Simulation summary

| Crystal | Space group | Case | Functional | Formation energy [eV] |
|---|---|---|---|---|
| TiNiC | P-62m | neutral Ni vacancy, 27-atom cell, from the pure elements | MACE-MPA-0 (machine-learned potential) | 0.45 |
| Lu$_{3}$AlO$_{6}$ | No. 148 | neutral Lu$_\text{i}$ defect, pure-element reservoirs, 40-atom supercell | r2SCAN+D4 | 5.23 |